NaFe(SO4)2 [C2/m], at 300 K by r2SCAN+U → median free path (heat carriers) 4.6 nm, median lifetime (heat carriers) 1.6 ps